Cu3BiSe4 (Pmn21), Zn on the Cu site (site 1 of 2), on 1 of 12 sublattice sites by HSE -> ΔE_sub -1.05 eV
CaPdPtGe2 (I-4m2), Au substituting for Pd, 1 in 5 by GGA-PBEsol -> ΔE_sub 0.80 eV
Ag3PS4 (Pmn21), Ga on the Ag site (site 1 of 2), on 1 of 12 sublattice sites by HSE -> ΔE_sub 0.32 eV
nevskite (BiSe), Nb on the Bi site (site 1 of 3), on 1 of 18 sublattice sites by PET-OMat-S+D3(BJ) (machine-learned potential) -> ΔE_sub 0.37 eV
Cd2SnSi2O8 (C2/m), S on the O site (site 2 of 4), on 1 of 16 sublattice sites by HSE (remark: doubtful: it includes the strain energy of another functional's geometry) -> ΔE_sub 3.84 eV
Rb2OsF2Br4 (C2/m), S substituting for F, 1 in 8 by r2SCAN+D3(BJ)-ATM (remark: doubtful: it includes the strain energy of another functional's geometry) -> ΔE_sub 3.12 eV
CsCl-type MnPd, Co on the Pd site, on 1 of 16 sublattice sites by MACE-MPA-0 (machine-learned potential) -> ΔE_sub 0.86 eV
C15 NbCo2, Lu on the Nb site, on 1 of 8 sublattice sites by GGA-PBEsol -> ΔE_sub 0.05 eV
ordered TaW0.75Mo0.25 (Pmmm), Nb on the Ta site (next to 4 Mo and 4 W), on 1 of 16 sublattice sites by GGA-PBEsol -> ΔE_sub 0.12 eV
In3PAs2 (P21), Ge on the In site (site 2 of 3), on 1 of 12 sublattice sites by r²SCAN (remark: doubtful) -> ΔE_sub 1.47 eV
InSbTe2 (P4/mmm), Si on the Sb site, on 1 of 8 sublattice sites by r²SCAN (remark: doubtful) -> ΔE_sub 0.87 eV
ordered CdS0.25Te0.75 (Pmm2), Cl on the S site, on 1 of 4 sublattice sites by GGA-PBEsol -> ΔE_sub 0.44 eV